Calculated properties

| crystal | symmetry | system | method | remark | result | expt. |
|---|---|---|---|---|---|---|
| rhombohedral AlSc3O6 | R-3, no. 148 | - | r²SCAN | - | lattice thermal conductivity along a at 300 K by the Boltzmann equation in r2SCAN 18.21 W/(m K); lattice thermal conductivity along b at 300 K by the Boltzmann equation in r2SCAN 18.21 W/(m K); lattice thermal conductivity along c at 300 K by the Boltzmann equation in r2SCAN 16.09 W/(m K); free path beyond which half of the heat is carried at 300 K by the Boltzmann equation in r2SCAN 60.2 nm; mean lattice thermal conductivity with one isotope of each element at 300 K by the Boltzmann equation in r2SCAN 17.51 W/(m K); share of the heat-carrying phonons' scattering that is by four-phonon collisions at 300 K by the Boltzmann equation in r2SCAN 2.3 % | - |
| monoclinic FeSeO3F | P21/c, no. 14 | temperature: 300, mass of: F, mass: 300.0 | Boltzmann equation in r2SCAN+U, with F's mass set to 300 | without scattering by spins | mean lattice thermal conductivity at 300 K by the Boltzmann equation in r2SCAN+U, with one element's mass changed 3.18 W/(m K); lattice thermal conductivity in its best direction at 300 K by the Boltzmann equation in r2SCAN+U, with one element's mass changed 3.34 W/(m K); lattice thermal conductivity in its worst direction at 300 K by the Boltzmann equation in r2SCAN+U, with one element's mass changed 2.91 W/(m K); ratio of the best direction's lattice thermal conductivity to the worst's at 300 K by the Boltzmann equation in r2SCAN+U, with one element's mass changed 1.15; mean lattice thermal conductivity with one isotope of each element at 300 K by the Boltzmann equation in r2SCAN+U, with one element's mass changed 3.19 W/(m K); lattice thermal conductivity along a at 300 K by the Boltzmann equation in r2SCAN+U, with one element's mass changed 2.98 W/(m K) | - |
| (01-13) trigonal Y5N4 surface | P-3m1, no. 164 | - | r²SCAN | - | work function 2.56 eV | - |
| tetragonal In4Pd2Sc | P4/mmm, no. 123 | - | r²SCAN | - | resistivity at 300 K of a square wire 8 nm wide in r2SCAN, with any correction for spin-orbit coupling 39.9 μΩ cm; Drude lifetime of the electrons at 300 K in r2SCAN, with any correction for spin-orbit coupling 10.2 fs; phonon-limited resistivity at 77 K by Ziman's formula 4.90 μΩ cm; plasma energy in r2SCAN, with any correction for spin-orbit coupling 4.51 eV; rise of the phonon-limited resistivity with temperature at 300 K in r2SCAN, with any correction for spin-orbit coupling 0.346 % per K; ratio of the highest to the lowest resistivity by direction in r2SCAN, with any correction for spin-orbit coupling 1.24 | - |
| trigonal GaGeO3 | P-31m, no. 162 | temperature: 300, mass of: Ga, mass: 114.8 | Boltzmann equation in r2SCAN, with Ga's mass set to 114.8 | - | mean lattice thermal conductivity at 300 K by the Boltzmann equation in r2SCAN, with one element's mass changed 30.14 W/(m K); lattice thermal conductivity in its best direction at 300 K by the Boltzmann equation in r2SCAN, with one element's mass changed 36.01 W/(m K); lattice thermal conductivity in its worst direction at 300 K by the Boltzmann equation in r2SCAN, with one element's mass changed 18.41 W/(m K); ratio of the best direction's lattice thermal conductivity to the worst's at 300 K by the Boltzmann equation in r2SCAN, with one element's mass changed 1.96; mean lattice thermal conductivity with one isotope of each element at 300 K by the Boltzmann equation in r2SCAN, with one element's mass changed 30.80 W/(m K); mean width of the phonons, as a share of their frequency, at 300 K by the Boltzmann equation in r2SCAN, with one element's mass changed 0.92 % | - |
| double perovskite LiBa2ReO6 | Fm-3m | - | r2SCAN+rVV10 | - | shear modulus 52 GPa; Young's modulus 133 GPa | - |
| (210) tetragonal PbGd surface | P4/mmm, no. 123 | - | r²SCAN | - | surface energy 0.81 J/m² | - |
| stannite CuZn2GaSe4 | I-42m | - | r2SCAN's bands fitted to HSE06's (with spin-orbit coupling) | - | band gap of the bands used, in HSE06 with spin-orbit coupling 1.77 eV | - |
| BiIn2Te3 | P-3m1 | - | r2SCAN+rVV10 | - | spin polarisation of the current, negative for the minority spin 0.00 %; root-mean-square Fermi velocity 7.04 10⁵ m/s; lowest plasma frequency of any direction 4.13 eV; resistivity times mean free path 21.3 10⁻¹⁶ Ω m²; resistivity times mean free path, along the best axis 20.8 10⁻¹⁶ Ω m²; resistivity times mean free path, along the worst axis 21.6 10⁻¹⁶ Ω m² | - |
| chalcopyrite CuAlS2 | I-42d | - | Boltzmann equation in r2SCAN | - | share of the lattice thermal conductivity that is tunnelling between modes at 300 K by the Boltzmann equation in r2SCAN 1.83 %; ratio of the best direction's lattice thermal conductivity to the worst's at 300 K by the Boltzmann equation in r2SCAN 1.03; lattice thermal conductivity in its worst direction at 300 K by the Boltzmann equation in r2SCAN 6.85 W/(m K); mean width of the phonons, as a share of their frequency, at 300 K by the Boltzmann equation in r2SCAN 2.39 %; mean lattice thermal conductivity in r2SCAN at 300 K 6.96 W/(m K) | - |
| tetragonal ordered Mg0.5Cd0.5SiP2 | I-4, no. 82 | temperature: 300, grain: 50, mass of: Cd, mass: 24.3 | Boltzmann equation in r2SCAN+rVV10, with Cd's mass set to 24.3 | - | mean lattice thermal conductivity in grains of 50 nm at 300 K by the Boltzmann equation in r2SCAN, with one element's mass changed 8.02 W/(m K) | - |
| Y4Al2O9 | P21/c | - | r²SCAN | - | density 4.51 g/cm³; energy above competing phases 20 meV/atom; cohesive energy 6.98 eV/atom | density = 4.497 g/cm³ (ceramic, 99.5% dense, spark plasma sintered at 1800 C, Archimedes) |
| tetragonal Pt4Pd | I4/m, no. 87 | - | r²SCAN | the magnetic order is undecided | net moment 0.18 μB per atom | - |
| orthorhombic Co2LaAsN | Cmcm, no. 63 | - | r²SCAN | - | density 7.85 g/cm³; energy above competing phases 19 meV/atom; cohesive energy 4.95 eV/atom; states at Fermi level 0.53 per eV per atom | - |
| (100) tetragonal Sn3Ca5O surface | I4/mcm, no. 140 | - | r²SCAN | - | surface energy 0.66 J/m² | - |
| trigonal IrAgK2Br6 | P-3m1, no. 164 | - | an independent-particle absorption spectrum (r2SCAN+rVV10, shifted to HSE06's gap) | - | calculated height of the onset of absorption above the band gap 0.44 eV; birefringence at 589 nm 0.020; refractive index at 589 nm 1.99 | - |
| tetragonal SnTe2 | I-42d, no. 122 | - | HSE06+D3 | - | volume 34.8 Å³ per atom | - |
| B31 RhGe | - | - | linear response in r2SCAN | - | electron-phonon coupling λ in r2SCAN 0.63 | - |
| ZrAuGa | P-6m2 | - | PBEsol | - | net moment 0.00 μB per atom | - |
| Cu2Al2Te3Se | C2 | - | strained cells' levels (r2SCAN, without spin-orbit coupling) | - | electrons' deformation potential 4.4 eV | - |
| La2O2(SO4) | C2/c | - | r²SCAN | - | volume 13.8 Å³ per atom | - |
| monoclinic FeBi3O7 | P21, no. 4 | - | r2SCAN+U | - | energy of formation -1.30 eV per atom | - |
| orthorhombic TiHf2O6 | Pbcn, no. 60 | - | HSE06 | - | calculated least direct gap 5.15 eV | - |
| triclinic ordered CuIn0.5Al0.5Se0.5S1.5 | P1, no. 1 | - | phonons at Γ and the response to a field (r2SCAN) | - | static permittivity, as AMSET was given it 9.8; polar phonon's effective energy 35 meV | - |